{"compound": "V3MoRu2", "space_group": "Cmmm", "method": "DFT (r2SCAN)", "EFG tensor eigenvalue Vzz for Mo [×10²¹ V/m²]": 2.76, "quadrupole asymmetry parameter for molybdenum": 0.02, "absolute value of eQV_zz/h at the molybdenum nucleus [MHz]": 1.47, "highest Mo NQR frequency [MHz]": 0.440}
{"compound": "BiIrS", "space_group": "P21/c", "method": "DFT (r2SCAN)", "EFG tensor eigenvalue Vzz for Bi [×10²¹ V/m²]": 94.5, "quadrupole asymmetry parameter for bismuth": 0.16, "absolute value of eQV_zz/h at the bismuth nucleus [MHz]": 965, "highest Bi NQR frequency [MHz]": 160, "EFG tensor eigenvalue Vzz for S [×10²¹ V/m²]": -2.86, "quadrupole asymmetry parameter for sulfur": 0.36}
{"compound": "Na2BaTiO4", "space_group": "I-42m", "method": "DFT (r2SCAN)", "EFG tensor eigenvalue Vzz for O [×10²¹ V/m²]": 1.05, "quadrupole asymmetry parameter for oxygen": 0.15, "absolute value of eQV_zz/h at the oxygen nucleus [MHz]": 0.651, "highest O NQR frequency [MHz]": 0.194}
{"compound": "K2Ca3Cl8", "space_group": "C2/m", "method": "r²SCAN+rVV10", "EFG tensor eigenvalue Vzz for K [×10²¹ V/m²]": -0.87, "quadrupole asymmetry parameter for potassium": 0.02, "absolute value of eQV_zz/h at the potassium nucleus [MHz]": 1.27, "highest K NQR frequency [MHz]": 0.637}
{"compound": "Yb2Pt2Pb", "space_group": "P4/mbm", "method": "DFT (r2SCAN)", "EFG tensor eigenvalue Vzz for Pb [×10²¹ V/m²]": 10.1, "quadrupole asymmetry parameter for lead": 0.00}
{"compound": "LaRuC2", "space_group": "Amm2", "method": "DFT (r2SCAN)", "EFG tensor eigenvalue Vzz for La [×10²¹ V/m²]": -8.49, "quadrupole asymmetry parameter for lanthanum": 0.20, "absolute value of eQV_zz/h at the lanthanum nucleus [MHz]": 42.3, "highest La NQR frequency [MHz]": 9.02, "EFG tensor eigenvalue Vzz for Ru [×10²¹ V/m²]": 13.6, "quadrupole asymmetry parameter for ruthenium": 0.87}
{"compound": "ScBe13", "space_group": "Fm-3c", "method": "DFT (r2SCAN)", "EFG tensor eigenvalue Vzz for Sc [×10²¹ V/m²]": 0.00}
{"compound": "Y3CBi", "space_group": "Pm-3m", "method": "DFT (r2SCAN)", "EFG tensor eigenvalue Vzz for Y [×10²¹ V/m²]": -25.7, "quadrupole asymmetry parameter for yttrium": 0.00, "EFG tensor eigenvalue Vzz for C [×10²¹ V/m²]": 0.00, "EFG tensor eigenvalue Vzz for Bi [×10²¹ V/m²]": 0.00}
{"compound": "WPt3Zn2", "space_group": "P4/mmm", "method": "DFT (r2SCAN)", "EFG tensor eigenvalue Vzz for W [×10²¹ V/m²]": 3.23, "quadrupole asymmetry parameter for tungsten": 0.00, "EFG tensor eigenvalue Vzz for Zn [×10²¹ V/m²]": -2.29, "quadrupole asymmetry parameter for zinc": 0.00, "absolute value of eQV_zz/h at the zinc nucleus [MHz]": 6.75, "highest Zn NQR frequency [MHz]": 2.03}
{"compound": "Ba4GeP4", "space_group": "P42/nmc", "method": "r²SCAN+rVV10", "EFG tensor eigenvalue Vzz for Ba [×10²¹ V/m²]": -5.97, "quadrupole asymmetry parameter for barium": 0.83, "absolute value of eQV_zz/h at the barium nucleus [MHz]": 34.1, "highest Ba NQR frequency [MHz]": 18.9, "EFG tensor eigenvalue Vzz for Ge [×10²¹ V/m²]": 0.31, "quadrupole asymmetry parameter for germanium": 0.00}
{"compound": "Fr2AuCl5", "space_group": "I4mm", "method": "r²SCAN+rVV10", "EFG tensor eigenvalue Vzz for Fr [×10²¹ V/m²]": 23.2, "quadrupole asymmetry parameter for francium": 0.43}
{"compound": "CaRhGa5", "space_group": "P4/mmm", "method": "DFT (r2SCAN)", "EFG tensor eigenvalue Vzz for Ca [×10²¹ V/m²]": -0.31, "quadrupole asymmetry parameter for calcium": 0.00, "absolute value of eQV_zz/h at the calcium nucleus [MHz]": 0.303, "highest Ca NQR frequency [MHz]": 0.065, "EFG tensor eigenvalue Vzz for Rh [×10²¹ V/m²]": -1.00, "quadrupole asymmetry parameter for rhodium": 0.00}
{"compound": "Y2Ru2Si2C", "space_group": "C2/m", "method": "DFT (r2SCAN)", "EFG tensor eigenvalue Vzz for Si [×10²¹ V/m²]": 3.54, "quadrupole asymmetry parameter for silicon": 0.73, "EFG tensor eigenvalue Vzz for C [×10²¹ V/m²]": -3.25, "quadrupole asymmetry parameter for carbon": 0.41}
{"compound": "Cs2Gd4Cu4S9", "space_group": "C2/m", "method": "DFT (r2SCAN)", "EFG tensor eigenvalue Vzz for Cs [×10²¹ V/m²]": 7.05, "quadrupole asymmetry parameter for cesium": 0.85, "absolute value of eQV_zz/h at the cesium nucleus [MHz]": 0.585, "highest Cs NQR frequency [MHz]": 0.115}
{"compound": "Y2Rh5ZnB2", "space_group": "P4/mbm", "method": "DFT (r2SCAN)", "EFG tensor eigenvalue Vzz for Y [×10²¹ V/m²]": 10.0, "quadrupole asymmetry parameter for yttrium": 0.52, "EFG tensor eigenvalue Vzz for Zn [×10²¹ V/m²]": 2.17, "quadrupole asymmetry parameter for zinc": 0.00, "absolute value of eQV_zz/h at the zinc nucleus [MHz]": 6.41, "highest Zn NQR frequency [MHz]": 1.92}
{"compound": "BaNiGa", "space_group": "P213", "method": "DFT (r2SCAN)", "EFG tensor eigenvalue Vzz for Ba [×10²¹ V/m²]": -2.49, "quadrupole asymmetry parameter for barium": 0.00, "absolute value of eQV_zz/h at the barium nucleus [MHz]": 14.2, "highest Ba NQR frequency [MHz]": 7.11, "EFG tensor eigenvalue Vzz for Ni [×10²¹ V/m²]": 3.43, "quadrupole asymmetry parameter for nickel": 0.00}